[r2SCAN-L] Mg3MoN3 [Cmcm], -0.8% biaxial strain in the (001) plane: atomic volume = 11 Å^3/atom
[DFT-HSE06] monoclinic Ta2Sr2O7 [C2/m], in the Sr2Bi2O7 lattice: calculated E_gap = 5.7 eV [experiment: unstrained Ta2Sr2O7 (Cmcm): band gap 4.6 eV (powder)]
[vdW-DF2] orthorhombic Zn4SnS3Se2 [Imm2]: effective mass of electrons = 0.55 m0
[PBEsol+SOC] tetragonal PuSbTe [P4/nmm]: magnetization M = 1.5 μB/atom
[DFT-HSE06] gamma-AlTi: atomic volume = 16 Å^3/atom
[DFT-PBEsol] Mg2Au2AsSb [P3m1]: ΔEf = -0.3 eV atom⁻¹
[rev-vdW-DF2] rhombohedral GeNH6F [R3m]: atomic volume = 10 Å^3/atom
[DFT-r2SCAN] trigonal Sn4Au3Co [P-3m1]: bulk modulus B0 = 100 GPa
[SevenNet-0 (machine-learned potential)] tetragonal Ag2Pd5Te [I4mm] (remark: without LO-TO splitting): highest phonon wavenumber at q = 0 (without LO–TO splitting) = 186 1/cm
[PET-OMAD-S (machine-learned potential)] TlSe-type InTlSe2: bulk modulus B0 = 28 GPa
[DFT-PBEsol] Fe2Pt5Ni3 [C2/m], -2% uniaxial strain along [010]: DOS within ~0.2 eV of EF = 1.018 states/eV per atom, spin polarization around the Fermi energy = -33.67 %, maximum site-projected spin moment = 2.934 Bohr magnetons, strain energy per atom = 2.187 meV per atom, applied uniaxial stress (σ > 0 for tension) = -2.606 GPa
[MS1] trigonal Al5InP2As4 [P3m1]: effective mass of electrons = 0.35 m0